Crystal, Symmetry, System, Functional, Remark, Surface energy per unit area [J/m²]
BaNi2Ge (barium nickel germanide), "R-3m, rhombohedral", "(11-20) face, 8.2-Å-thick slab", LDA, doubtful: it includes the strain energy of another functional's geometry, 1.19
FeSi2 (iron disilicide), "P4/mmm, tetragonal", "(0 0 1) face, 15.3-Å-thick slab", PBEsol, -, 2.29
ScTiN (scandium titanium nitride), "Pnma, orthorhombic", "(1 0 0) face, 10.6-Å-thick slab", vdW-DF-cx, doubtful: it includes the strain energy of another functional's geometry, 2.01
Sc-Au-Ga compound Sc2AuGa3, "P3m1, trigonal", "(11-20) face, 10.8-Å-thick slab", LDA, doubtful: it includes the strain energy of another functional's geometry, 1.66
Tl2MnCl2Br4, I4/mmm, "(101) surface, 11.4 Å film", r²SCAN+rVV10, doubtful: it includes the strain energy of another functional's geometry, 0.17
La3SnSb2 (lanthanum tin antimonide), "Immm, orthorhombic", "(1 0 0) face, 9.0-Å-thick slab", LDA, doubtful: it includes the strain energy of another functional's geometry, 1.05
MnRuCoSi (manganese ruthenium cobalt silicide), "F-43m, cubic", "(1 1 0) face, 8.1-Å-thick slab", r2SCAN, doubtful: it includes the strain energy of another functional's geometry, 2.29
Ag-Sn compound Ag8Sn, "I4/mmm, tetragonal", "(0 0 1) face, 8.1-Å-thick slab", LDA, doubtful: it includes the strain energy of another functional's geometry, 1.19
La2NiTiO6 (lanthanum nickel titanium oxide), "P21/c, monoclinic", "(0 1 0) face, 11.1-Å-thick slab", r²SCAN+rVV10, -, 1.50
NbCuSe2 (niobium copper selenide), "P63mc, hexagonal", "(11-20) face, 8.8-Å-thick slab", PET-OMat-S (machine-learned potential), -, 0.74
Ni-Au-Cu compound NiAu6Cu5, "Immm, orthorhombic", "(0 0 1) face, 11.9-Å-thick slab", EAM (force field), -, 1.30
orthorhombic-I HfO2, Pbca, "(010) surface, 5.0 Å film", PBEsol, -, 1.75
YNiGa, Pnma, "(010) surface, 8.5 Å film", rev-vdW-DF2, doubtful: it includes the strain energy of another functional's geometry, 1.56
Mg-Zr-Bi compound MgZr6Bi2, "P-62m, hexagonal", "(10-10) face, 13.5-Å-thick slab", LDA, doubtful: it includes the strain energy of another functional's geometry, 1.58
Ti-In-Bi compound Ti5InBi2, "I4/mcm, tetragonal", "(1 0 1) face, 12.0-Å-thick slab", LDA, doubtful: it includes the strain energy of another functional's geometry, 1.46
Ba-Ag-In compound Ba2Ag6In, "P-3m1, trigonal", "(10-11) face, 8.2-Å-thick slab", MACE-MPA-0 (machine-learned potential), -, 0.57